monoclinic Sc2PtGe (#11) | r2SCAN meta-GGA | V/N 19.1 Å³/atom
Au2In2Se3S (C2) | r2SCAN+rVV10 | DOS-weighted average of E − E_VBM over occupied Se 4p states -2.47 eV | 3p-projected electron count per S site in the occupied bands 4.7 | DOS-weighted average of E − E_VBM over occupied S 3p states -3.53 eV
triclinic C10H21NO7Zn (#2) | r2SCAN+rVV10 | 2p-projected electron count per C site in the occupied bands 2.7 | DOS-weighted average of E − E_VBM over occupied C 2p states -4.93 eV | 2p-projected electron count per O site in the occupied bands 4.8 | DOS-weighted average of E − E_VBM over occupied O 2p states -3.32 eV
tetragonal Ta4MnGe (#124) | r2SCAN meta-GGA | V/N 16.6 Å³/atom